Relaxed structures from a DFT study of these cases:
- C on Si's site with added F near the interface of SiO2 on the polar faces of 4H-SiC
- C on Si's site near the interface of SiO2 on the polar faces of 4H-SiC

They can include metastable forms and reference structures, such as a clean host or a free molecule. Learned potentials proposed many of the starting structures, and made any amorphous part.

A periodic cell (C92FH8O63Si119, net moment 1 μB), relaxed in r2SCAN:
283
Lattice="11.0972 0 0 -0.4268 11.089 0 -0.8096 0.6209 25.9901" pbc="T T T"
C 4.051 4.634 0.489
C 4.933 1.632 0.642
C 3.169 7.624 0.623
C 10.85 0.121 0.742
C 7.959 1.041 0.731
C 1.889 2.377 0.732
C 0.966 5.3 0.708
C 6.154 6.863 0.688
C 8.274 9.03 0.689
C 10.011 3.052 0.765
C 7.027 3.887 0.762
C 9.18 6.067 0.797
C 0.183 8.292 0.787
C 5.303 9.814 0.781
C 2.317 10.557 0.751
Si 3.623 2.896 1.221
Si 2.747 5.853 1.163
Si 6.595 2.175 1.346
Si 5.726 5.127 1.274
Si 7.849 7.325 1.341
Si 4.876 8.083 1.332
Si 1.894 8.816 1.341
Si 7.032 10.32 1.27
Si 1.458 0.662 1.365
Si 0.608 3.572 1.355
Si 8.732 4.317 1.376
Si -0.229 6.589 1.421
Si 9.984 9.51 1.355
Si 4.032 11.041 1.359
Si 9.632 1.37 1.486
C 2.739 5.841 3.122
C 1.471 0.668 3.247
C 6.596 2.15 3.235
C 3.618 2.892 3.151
C 0.629 3.595 3.223
C 8.732 4.358 3.244
C 5.705 5.105 3.161
C 7.873 7.319 3.217
C 4.878 8.068 3.219
C 1.903 8.8 3.232
C 10.003 9.541 3.223
C 7.034 10.308 3.193
C 4.035 11.031 3.241
C 9.601 1.396 3.324
C -0.227 6.572 3.27
Si 5.304 3.385 3.834
Si 2.338 4.12 3.812
Si 7.409 5.591 3.829
Si 4.437 6.337 3.82
Si 6.172 0.428 3.865
Si 3.183 1.176 3.852
Si 0.212 1.895 3.911
Si 8.298 2.645 3.898
Si 10.456 4.83 3.864
Si 1.48 7.069 3.863
Si 9.581 7.831 3.863
Si 6.595 8.564 3.85
Si 3.604 9.302 3.87
Si 0.618 10.029 3.872
Si 8.727 10.759 3.893
C 5.302 3.362 5.739
C 2.36 4.112 5.729
C 10.523 4.767 5.7
C 7.326 5.568 5.672
C 4.424 6.341 5.728
C 9.605 7.925 5.699
C 6.174 0.414 5.761
C 3.188 1.166 5.758
C 0.212 1.878 5.789
C 8.297 2.644 5.786
C 1.47 7.068 5.769
C 6.595 8.558 5.758
C 3.607 9.295 5.768
C 0.637 10.039 5.77
C 8.723 10.78 5.778
Si 5.695 5.096 6.349
Si 1.494 0.661 6.404
Si 9.581 1.413 6.392
Si 6.594 2.138 6.383
Si 3.619 2.879 6.387
Si 0.665 3.601 6.371
Si 8.737 4.399 6.395
Si 2.741 5.839 6.387
Si -0.271 6.563 6.401
Si 7.901 7.294 6.387
Si 4.892 8.055 6.378
Si 1.902 8.786 6.395
Si 10.023 9.567 6.388
Si 7.025 10.268 6.402
Si 4.042 11.017 6.394
F 9.147 6.076 6.826
C 5.713 5.111 8.246
C 1.483 0.672 8.297
C 9.575 1.42 8.268
C 6.597 2.14 8.269
C 3.614 2.884 8.29
C 0.646 3.628 8.262
C 2.726 5.845 8.289
C 4.909 8.05 8.277
C 1.893 8.779 8.289
C 10.014 9.552 8.284
C 7.028 10.261 8.296
C 4.039 11.016 8.294
C 8.755 4.466 8.376
C -0.356 6.553 8.384
C 7.962 7.249 8.371
Si 7.883 0.915 8.925
Si 4.89 1.654 8.948
Si 1.912 2.401 8.937
Si 10.043 3.142 8.883
Si 7.003 3.886 8.867
Si 4.022 4.609 8.928
Si 1.011 5.346 8.943
Si 6.2 6.808 8.918
Si 3.193 7.557 8.927
Si 0.168 8.29 8.932
Si 8.324 9.021 8.931
Si 5.319 9.774 8.93
Si 2.329 10.514 8.926
Si -0.662 11.278 8.919
C 9.177 6.133 8.958
C 9.161 6.109 10.529
C 10.064 3.089 10.74
C 6.965 3.847 10.715
C 7.88 0.926 10.838
C 1.91 2.409 10.844
C 4.032 4.61 10.837
C 1.055 5.334 10.845
C 6.155 6.822 10.81
C 3.189 7.568 10.835
C 0.191 8.311 10.816
C 8.305 9.057 10.821
C 5.312 9.782 10.837
C 2.327 10.524 10.815
C -0.665 11.28 10.812
C 4.879 1.649 10.878
Si 8.727 4.364 11.07
Si 1.473 0.678 11.427
Si 5.761 5.093 11.418
Si -0.268 6.563 11.372
Si 7.885 7.297 11.363
Si 1.894 8.803 11.438
Si 10.014 9.554 11.425
Si 9.589 1.429 11.472
Si 6.6 2.166 11.467
Si 3.601 2.902 11.516
Si 0.606 3.621 11.486
Si 2.761 5.844 11.474
Si 4.898 8.059 11.48
Si 7.022 10.284 11.456
Si 4.022 10.998 11.491
C 8.744 4.369 12.805
C 1.477 0.681 13.286
C 5.811 5.084 13.295
C -0.297 6.539 13.282
C 7.909 7.271 13.27
C 1.878 8.8 13.313
C 10.017 9.57 13.291
C 7.021 10.284 13.344
C 9.583 1.46 13.448
C 6.62 2.182 13.399
C 0.566 3.63 13.433
C 2.782 5.862 13.38
C 4.918 8.057 13.422
C 4.02 10.983 13.414
C 3.584 2.923 13.479
Si 7.636 5.448 13.8
Si 8.357 2.898 13.873
Si 10.193 4.804 13.852
Si 4.551 6.303 13.948
Si 1.41 7.074 13.901
Si 9.595 7.821 13.853
Si 0.619 10.05 13.911
Si 6.169 0.431 13.98
Si 3.164 1.15 13.981
Si 0.224 1.879 14.016
Si 5.348 3.416 13.987
Si 6.665 8.527 13.965
Si 8.726 10.785 13.953
Si 2.248 4.198 14.064
Si 3.557 9.219 14.052
C 8.716 4.417 15.139
H 1.223 7.134 15.347
O 9.539 7.943 15.486
O 6.049 0.43 15.596
O 2.961 1.032 15.613
O 5.507 3.627 15.62
O 4.787 6.169 15.578
O 6.994 8.551 15.599
O 0.674 10.216 15.558
O 8.728 10.52 15.585
O 0.43 1.663 15.677
O 1.999 4.476 15.682
O 3.325 8.945 15.669
Si 8.487 9.004 16.142
Si 1.535 0.551 16.244
H 8.694 4.448 16.226
Si 5.183 4.918 16.545
H 10.4 1.745 17.108
Si 2.396 5.135 17.117
O 2.431 6.752 17.104
Si 3.075 8.245 17.127
Si 6.219 0.744 17.157
O 7.447 1.781 17.314
O 3.878 4.578 17.437
O 6.277 5.285 17.672
O 8.752 8.955 17.71
O 4.884 1.452 17.76
O 4.538 8.172 17.799
O 1.229 11.511 17.845
O 6.079 10.4 17.874
O 10.01 1.523 17.965
O 2.09 9.108 18.08
O 1.493 4.579 18.339
Si 8.6 2.151 18.386
O 8.721 3.774 18.513
Si 5.575 9.062 18.647
O 8.948 6.481 18.699
Si 8.388 7.985 18.947
Si 1.476 10.328 18.954
O 6.776 8.063 19.057
Si 4.557 2.214 19.158
O 2.994 2.601 19.287
Si 5.886 5.038 19.269
O 5.493 3.481 19.424
Si 8.705 5.075 19.483
Si 1.881 3.699 19.661
H 4.837 5.932 19.748
O 0.057 10.019 19.65
O 8.144 1.453 19.775
O 4.846 9.552 19.989
O 7.235 5.227 20.146
O 0.53 2.987 20.204
O 2.499 10.668 20.185
O 4.966 1.161 20.306
O 9.046 8.586 20.281
O 9.811 4.869 20.635
Si 4.053 10.762 20.683
Si 10.086 9.696 20.819
O 2.431 4.654 20.88
Si 8.659 1.169 21.276
Si -0.517 3.601 21.294
O 9.245 10.99 21.307
O 9.512 2.48 21.72
O 1.047 6.706 21.747
O -0.232 9.036 22.077
O 7.344 0.932 22.21
Si 1.645 5.255 22.172
O 4.515 10.663 22.233
O 0.405 4.224 22.496
Si 0.19 7.643 22.754
Si 5.618 11.525 23.069
O 9.958 6.801 23.189
O 2.527 5.521 23.502
O 5.22 1.578 23.826
O 1.137 7.916 24.046
O 8.824 4.463 24.087
O 4.099 3.702 24.217
O 9.757 2.036 24.296
O 5.077 5.991 24.303
O 3.931 8.18 24.26
O 6.673 8.25 24.268
O 2.383 10.114 24.328
O 8.706 10.38 24.321
O 6.156 10.657 24.308
O -0.001 11.243 24.322
O 2.623 1.58 24.361
Si 9.583 5.88 24.457
Si 3.673 5.18 24.599
Si 4.073 2.206 24.747
Si 5.317 7.515 24.811
Si 2.438 8.559 24.763
Si 7.313 9.674 24.828
Si 1.498 11.318 24.898
Si 9.63 11.633 24.871
Si 8.792 3.122 25.032
O 7.443 2.135 25.32
O -0.098 5.673 25.268
O 8.544 6.769 25.34
H 1.008 3 25.626
H 6.248 4.486 25.658
H -0.636 8.866 25.682
H 4.462 10.444 25.679

A periodic cell (C92FH8O63Si119, net moment 1 μB), relaxed in r2SCAN:
283
Lattice="11.0972 0 0 -0.4268 11.089 0 -0.8096 0.6209 25.9901" pbc="T T T"
C 4.056 4.63 0.498
C 4.929 1.628 0.641
C 3.17 7.618 0.62
C 7.958 1.035 0.726
C 1.884 2.377 0.743
C 0.968 5.295 0.715
C 6.155 6.857 0.691
C 8.274 9.021 0.691
C 2.315 10.552 0.749
C 10.847 0.107 0.751
C 10.011 3.046 0.769
C 7.027 3.882 0.765
C 9.18 6.061 0.8
C 0.181 8.283 0.791
C 5.299 9.808 0.773
Si 3.622 2.893 1.225
Si 2.749 5.848 1.164
Si 6.594 2.168 1.341
Si 5.734 5.123 1.284
Si 7.851 7.315 1.341
Si 4.877 8.078 1.328
Si 1.894 8.809 1.334
Si 7.029 10.312 1.26
Si 1.457 0.657 1.364
Si 0.603 3.572 1.369
Si 8.733 4.311 1.373
Si -0.229 6.58 1.422
Si 9.981 9.494 1.366
Si 4.03 11.035 1.354
Si 9.63 1.362 1.482
C 2.744 5.838 3.123
C 1.468 0.665 3.243
C 6.594 2.144 3.23
C 3.617 2.892 3.153
C 0.617 3.601 3.248
C 8.731 4.35 3.242
C 5.722 5.104 3.184
C 7.874 7.31 3.222
C 4.879 8.064 3.215
C 1.905 8.793 3.222
C 9.998 9.517 3.246
C 7.029 10.301 3.181
C 4.033 11.027 3.234
C 9.598 1.389 3.317
C -0.227 6.564 3.275
Si 3.183 1.172 3.847
Si 5.306 3.379 3.833
Si 2.336 4.119 3.813
Si 7.434 5.585 3.838
Si 4.443 6.334 3.819
Si 6.595 8.558 3.84
Si 6.169 0.42 3.856
Si 0.208 1.889 3.908
Si 8.297 2.636 3.888
Si 10.438 4.835 3.873
Si 1.484 7.064 3.854
Si 9.578 7.798 3.88
Si 3.605 9.297 3.862
Si 0.624 10.022 3.861
Si 8.718 10.751 3.88
C 6.172 0.408 5.75
C 5.31 3.371 5.735
C 2.339 4.118 5.727
C 10.436 4.834 5.744
C 7.435 5.581 5.721
C 4.446 6.334 5.725
C 0.637 10.029 5.743
C 8.712 10.766 5.75
C 3.187 1.166 5.75
C 0.2 1.889 5.785
C 8.297 2.646 5.78
C 1.47 7.061 5.761
C 9.583 7.809 5.757
C 6.602 8.545 5.75
C 3.608 9.291 5.757
Si 1.486 0.661 6.395
Si 9.574 1.398 6.381
Si 6.588 2.132 6.375
Si 3.611 2.885 6.38
Si 0.634 3.62 6.371
Si 8.73 4.385 6.383
Si 5.725 5.101 6.352
Si 2.75 5.839 6.381
Si -0.255 6.554 6.386
Si 7.884 7.288 6.378
Si 4.891 8.056 6.374
Si 1.9 8.788 6.393
Si 10.019 9.558 6.356
Si 7.022 10.264 6.401
Si 4.039 11.015 6.388
C 5.701 5.097 8.237
C 7.936 7.168 8.248
C 10.032 9.666 8.176
C 1.495 0.68 8.287
C 9.561 1.436 8.255
C 6.597 2.137 8.258
C 3.613 2.884 8.281
C 0.647 3.612 8.252
C 8.763 4.516 8.289
C 2.727 5.845 8.279
C -0.377 6.467 8.259
C 4.908 8.049 8.268
C 1.889 8.775 8.278
C 7.024 10.255 8.284
C 4.037 11.013 8.287
Si 6.998 3.884 8.843
C 9.153 6.017 8.81
Si -0.228 0.215 8.888
Si 7.879 0.901 8.919
Si 4.888 1.65 8.94
Si 1.919 2.394 8.926
Si 10.039 3.144 8.858
Si 4.016 4.603 8.918
Si 1.009 5.332 8.908
Si 6.197 6.792 8.882
Si 3.188 7.563 8.921
Si 0.12 8.29 8.925
Si 8.365 8.998 8.918
Si 5.326 9.774 8.925
Si 2.327 10.505 8.921
F 9.625 7.989 9.581
C 9.147 6.027 10.463
C 10.056 3.078 10.715
C 6.961 3.839 10.69
C 7.868 0.933 10.833
C 1.907 2.408 10.832
C 4.032 4.609 10.824
C 1.058 5.329 10.814
C 6.159 6.821 10.78
C 3.209 7.566 10.83
C 5.296 9.791 10.835
C 2.332 10.532 10.813
C -0.666 11.28 10.793
C 4.874 1.652 10.869
C 0.288 8.321 10.857
C 8.23 9.111 10.86
Si 8.714 4.337 11.064
Si -0.263 6.561 11.35
Si 7.878 7.302 11.346
Si 1.467 0.676 11.419
Si 5.762 5.095 11.396
Si 10.013 9.555 11.426
Si 9.582 1.419 11.458
Si 6.592 2.169 11.456
Si 3.596 2.905 11.507
Si 0.599 3.621 11.464
Si 2.761 5.847 11.459
Si 4.908 8.063 11.47
Si 1.939 8.813 11.467
Si 6.984 10.31 11.485
Si 4.014 11.007 11.489
C 8.743 4.367 12.795
C 1.476 0.683 13.279
C 5.811 5.087 13.276
C -0.296 6.536 13.267
C 7.909 7.269 13.258
C 1.9 8.808 13.337
C 10.02 9.576 13.293
C 9.581 1.461 13.438
C 6.617 2.188 13.389
C 0.564 3.631 13.416
C 2.78 5.863 13.366
C 4.924 8.059 13.415
C 7.006 10.3 13.367
C 4.019 10.991 13.414
C 3.581 2.928 13.47
Si 10.192 4.805 13.839
Si 7.635 5.449 13.788
Si 9.596 7.821 13.84
Si 8.354 2.899 13.866
Si 4.552 6.306 13.933
Si 1.412 7.076 13.892
Si 0.623 10.053 13.913
Si 6.161 0.445 13.99
Si 3.161 1.156 13.977
Si 0.222 1.88 14.006
Si 5.346 3.422 13.974
Si 6.667 8.53 13.963
Si 8.723 10.789 13.956
Si 2.244 4.202 14.052
Si 3.569 9.227 14.065
C 8.715 4.415 15.129
H 1.219 7.12 15.339
O 9.541 7.939 15.475
O 6.028 0.462 15.602
O 2.956 1.046 15.61
O 5.508 3.632 15.607
O 4.788 6.169 15.564
O 7 8.544 15.596
O 0.677 10.224 15.56
O 8.73 10.52 15.587
O 0.425 1.669 15.669
O 1.994 4.481 15.671
O 3.356 8.959 15.685
Si 8.493 8.999 16.138
Si 1.533 0.56 16.243
H 8.694 4.448 16.215
Si 5.183 4.922 16.534
H 10.388 1.746 17.101
Si 2.395 5.14 17.107
O 2.436 6.757 17.094
Si 3.083 8.249 17.134
Si 6.212 0.752 17.164
O 7.438 1.79 17.325
O 3.877 4.579 17.423
O 6.274 5.289 17.663
O 8.763 8.949 17.705
O 1.657 0.429 17.843
O 4.877 1.448 17.777
O 4.539 8.166 17.82
O 6.081 10.399 17.861
O 10.005 1.525 17.962
O 2.09 9.111 18.081
O 1.495 4.59 18.334
Si 8.598 2.154 18.392
O 8.721 3.776 18.523
Si 5.582 9.068 18.649
O 8.953 6.481 18.702
Si 8.396 7.986 18.945
Si 1.481 10.334 18.952
O 6.785 8.07 19.057
Si 4.551 2.222 19.168
O 2.988 2.609 19.288
Si 5.881 5.047 19.26
O 5.486 3.492 19.421
Si 8.701 5.078 19.489
Si 1.877 3.711 19.658
H 4.832 5.943 19.735
O 0.063 10.028 19.655
O 8.146 1.453 19.782
O 4.864 9.574 19.99
O 7.227 5.237 20.142
O 0.522 3.002 20.199
O 2.507 10.673 20.181
O 4.959 1.18 20.326
O 9.054 8.589 20.278
O 9.799 4.874 20.649
Si 4.058 10.773 20.687
Si 10.091 9.7 20.821
O 2.431 4.66 20.881
Si 8.662 1.17 21.282
Si -0.52 3.607 21.298
O 9.247 10.99 21.312
O 9.517 2.48 21.727
O 1.048 6.707 21.75
O -0.23 9.036 22.08
O 7.347 0.933 22.217
Si 1.647 5.257 22.176
O 4.517 10.664 22.238
O 0.407 4.225 22.499
Si 0.191 7.643 22.756
Si 5.621 11.524 23.075
O 9.961 6.799 23.194
O 2.528 5.522 23.508
O 5.221 1.575 23.834
O 1.136 7.914 24.049
O 8.832 4.457 24.087
O 4.092 3.698 24.216
O 9.764 2.027 24.306
O 5.08 5.983 24.306
O 3.933 8.174 24.26
O 6.674 8.243 24.269
O 2.386 10.109 24.327
O 8.707 10.37 24.323
O 6.159 10.652 24.311
O -0.002 11.232 24.324
O 2.619 1.576 24.36
Si 9.588 5.875 24.461
Si 3.674 5.176 24.603
Si 4.069 2.203 24.748
Si 5.319 7.508 24.813
Si 2.44 8.554 24.761
Si 7.315 9.665 24.83
Si 1.497 11.311 24.896
Si 9.63 11.621 24.877
Si 8.797 3.118 25.034
O 7.444 2.135 25.317
O -0.095 5.662 25.275
O 8.546 6.762 25.342
H 0.996 3.011 25.638
H 6.245 4.487 25.66
H -0.646 8.858 25.685
H 4.455 10.436 25.671

A periodic cell (C92FH8O63Si119, charge +2, net moment 1 μB), relaxed in r2SCAN:
283
Lattice="11.0972 0 0 -0.4268 11.089 0 -0.8096 0.6209 25.9901" pbc="T T T"
C 4.059 4.663 0.495
C 4.931 1.664 0.641
C 3.163 7.654 0.607
C 7.956 1.075 0.725
C 0.968 5.33 0.724
C 6.151 6.894 0.683
C 8.272 9.058 0.689
C 2.313 10.592 0.744
C 10.846 0.149 0.751
C 1.883 2.414 0.752
C 10.007 3.083 0.782
C 7.028 3.921 0.772
C 9.178 6.098 0.813
C 0.177 8.318 0.798
C 5.296 9.847 0.766
Si 2.754 5.883 1.141
Si 3.626 2.929 1.216
Si 7.027 10.358 1.237
Si 6.592 2.207 1.339
Si 5.733 5.162 1.275
Si 7.841 7.354 1.324
Si 4.867 8.116 1.301
Si 1.894 8.851 1.313
Si 9.976 9.538 1.345
Si 4.029 11.075 1.343
Si 1.455 0.693 1.359
Si 0.6 3.606 1.365
Si 8.73 4.345 1.374
Si -0.23 6.615 1.422
Si 9.627 1.398 1.484
C 2.75 5.871 3.117
C 6.595 2.19 3.237
C 3.618 2.93 3.157
C 5.726 5.144 3.188
C 7.855 7.355 3.218
C 4.862 8.104 3.191
C 1.9 8.841 3.216
C 9.996 9.568 3.236
C 7.028 10.355 3.166
C 4.031 11.07 3.23
C 1.466 0.702 3.251
C 9.595 1.427 3.332
C 0.617 3.637 3.261
C 8.725 4.389 3.261
C -0.229 6.603 3.309
Si 6.166 0.468 3.845
Si 3.184 1.211 3.842
Si 5.308 3.42 3.834
Si 2.343 4.152 3.808
Si 7.429 5.626 3.846
Si 4.45 6.374 3.806
Si 1.519 7.111 3.807
Si 9.549 7.867 3.819
Si 6.565 8.624 3.79
Si 3.603 9.344 3.843
Si 0.207 1.921 3.913
Si 8.293 2.67 3.903
Si 10.428 4.844 3.857
Si 0.616 10.064 3.856
Si 8.715 10.79 3.879
C 6.168 0.461 5.744
C 5.318 3.415 5.744
C 2.347 4.15 5.733
C 4.45 6.375 5.724
C 9.553 7.873 5.729
C 6.55 8.634 5.676
C 3.594 9.337 5.747
C 3.186 1.203 5.755
C 0.203 1.931 5.799
C 8.307 2.687 5.806
C 10.437 4.866 5.79
C 7.44 5.642 5.753
C 1.492 7.106 5.751
C 0.619 10.064 5.762
C 8.721 10.788 5.772
Si -0.259 6.617 5.962
Si 7.81 7.407 6.284
Si 1.49 0.702 6.396
Si 9.582 1.426 6.392
Si 6.589 2.173 6.383
Si 3.627 2.915 6.384
Si 0.66 3.649 6.383
Si 5.734 5.141 6.358
Si 2.773 5.855 6.375
Si 4.87 8.105 6.351
Si 1.904 8.846 6.376
Si 10.015 9.578 6.373
Si 7.004 10.322 6.379
Si 4.04 11.058 6.38
Si 8.723 4.423 6.453
C 7.723 7.572 8.141
C 5.785 5.136 8.247
C 8.695 6.567 8.233
C 1.496 0.685 8.293
C 9.605 1.363 8.267
C 6.592 2.145 8.269
C 3.643 2.9 8.291
C 0.664 3.653 8.271
C 2.812 5.847 8.282
C 4.862 8.101 8.252
C 1.92 8.822 8.274
C 10.032 9.509 8.264
C 7.005 10.345 8.278
C 4.046 11.041 8.283
C 8.807 4.274 8.381
F 0.25 6.669 8.418
Si 7.881 0.945 8.934
Si 1.954 2.399 8.948
Si 10.095 3.035 8.911
Si 7.008 3.841 8.884
Si 4.101 4.607 8.934
Si 6.124 6.879 8.883
Si 3.205 7.585 8.932
Si 8.286 9.154 8.906
Si 5.315 9.808 8.927
Si 2.362 10.553 8.927
Si -0.635 11.266 8.925
Si 4.904 1.658 8.956
Si 1.247 5.226 9.006
Si 0.27 8.461 8.976
C 9.028 5.626 9.082
C 9.171 5.947 10.567
C 6.991 3.81 10.725
C 7.898 0.905 10.843
C 1.937 2.386 10.847
C 10.095 3.033 10.759
C 4.067 4.593 10.837
C 1.099 5.301 10.833
C 6.179 6.813 10.768
C 3.211 7.552 10.829
C 0.199 8.254 10.787
C 8.317 9.024 10.781
C 5.325 9.771 10.828
C 2.342 10.501 10.81
C -0.643 11.239 10.81
C 4.895 1.629 10.883
Si 8.743 4.244 11.163
Si 7.906 7.25 11.332
Si 1.495 0.65 11.436
Si 5.797 5.074 11.417
Si -0.255 6.489 11.361
Si 1.923 8.777 11.447
Si 10.02 9.519 11.419
Si 9.609 1.378 11.499
Si 6.615 2.13 11.493
Si 3.629 2.881 11.531
Si 0.632 3.573 11.509
Si 2.811 5.829 11.492
Si 4.925 8.049 11.479
Si 7.034 10.258 11.457
Si 4.039 10.978 11.502
C 8.758 4.289 12.872
C 7.933 7.23 13.236
C 1.496 0.652 13.283
C 5.836 5.06 13.29
C -0.279 6.493 13.255
C 1.89 8.768 13.306
C 10.037 9.526 13.273
C 7.04 10.249 13.336
C 6.636 2.145 13.419
C 0.589 3.598 13.438
C 2.804 5.834 13.38
C 4.939 8.029 13.408
C 4.035 10.951 13.413
C 9.604 1.415 13.466
C 3.604 2.897 13.483
Si 7.656 5.411 13.819
Si 9.613 7.778 13.835
Si 8.371 2.841 13.94
Si 10.215 4.76 13.882
Si 1.425 7.04 13.897
Si 0.635 10.02 13.911
Si 6.184 0.392 13.995
Si 3.184 1.12 13.988
Si 0.247 1.842 14.029
Si 5.368 3.39 13.999
Si 4.577 6.278 13.954
Si 6.689 8.489 13.953
Si 8.746 10.739 13.958
Si 2.271 4.168 14.079
Si 3.575 9.188 14.055
C 8.742 4.4 15.188
H 1.216 7.097 15.339
O 9.56 7.89 15.464
O 6.064 0.381 15.602
O 2.98 0.996 15.612
O 5.529 3.615 15.621
O 4.814 6.149 15.575
O 7.021 8.494 15.577
O 0.685 10.191 15.55
O 8.753 10.462 15.578
O 0.458 1.639 15.679
O 2.007 4.455 15.681
O 3.334 8.905 15.659
Si 8.509 8.946 16.141
Si 1.555 0.52 16.254
H 8.726 4.459 16.273
Si 5.202 4.902 16.558
Si 2.405 5.112 17.127
O 2.439 6.728 17.086
Si 3.087 8.219 17.134
Si 6.238 0.708 17.169
H 10.437 1.754 17.155
O 7.468 1.746 17.3
O 3.889 4.556 17.428
O 6.292 5.27 17.68
O 8.771 8.901 17.702
O 4.901 1.418 17.76
O 4.552 8.148 17.796
O 1.248 11.488 17.848
O 6.102 10.363 17.878
O 10.021 1.487 17.985
O 2.097 9.087 18.072
O 1.505 4.554 18.345
Si 8.608 2.127 18.389
O 8.733 3.748 18.503
O 8.964 6.446 18.698
Si 5.59 9.03 18.657
Si 8.402 7.946 18.953
Si 1.487 10.301 18.96
O 6.79 8.027 19.057
Si 4.574 2.186 19.159
O 3.013 2.583 19.287
Si 5.905 5.01 19.281
O 5.515 3.45 19.411
Si 8.722 5.042 19.484
O 0.06 10.003 19.639
Si 1.897 3.675 19.671
O 8.134 1.442 19.777
H 4.851 5.898 19.76
O 4.859 9.522 19.995
O 0.551 2.957 20.216
O 7.255 5.194 20.154
O 2.509 10.635 20.189
O 4.977 1.132 20.307
O 9.061 8.558 20.28
O 9.83 4.838 20.633
Si 4.064 10.734 20.684
Si 10.088 9.684 20.808
O 2.44 4.639 20.887
Si 8.66 1.155 21.272
Si -0.502 3.574 21.298
O 9.236 10.969 21.298
O 9.525 2.454 21.728
O 1.051 6.697 21.747
O -0.219 9.043 22.071
O 7.348 0.927 22.218
Si 1.646 5.244 22.171
O 4.523 10.643 22.239
O 0.411 4.21 22.505
Si 0.201 7.649 22.739
Si 5.616 11.525 23.061
O 9.966 6.82 23.197
O 2.524 5.519 23.509
O 5.209 1.575 23.822
O 1.144 7.93 24.038
O 8.811 4.504 24.107
O 4.141 3.729 24.229
O 9.758 2.075 24.316
O 5.082 6.021 24.303
O 3.938 8.219 24.256
O 6.687 8.269 24.27
O 2.38 10.148 24.322
O 8.71 10.408 24.329
O 6.154 10.68 24.324
O -0.006 11.277 24.323
O 2.615 1.627 24.368
Si 9.588 5.911 24.463
Si 3.684 5.201 24.588
Si 4.079 2.23 24.736
Si 2.438 8.59 24.738
Si 5.321 7.546 24.796
Si 7.318 9.697 24.819
Si 1.495 11.355 24.883
Si 9.627 11.666 24.867
Si 8.785 3.16 25.035
O 7.432 2.184 25.323
O -0.1 5.683 25.29
O 8.57 6.816 25.362
H 0.991 3.048 25.646
H 6.25 4.527 25.666
H -0.654 8.874 25.693
H 4.45 10.482 25.663
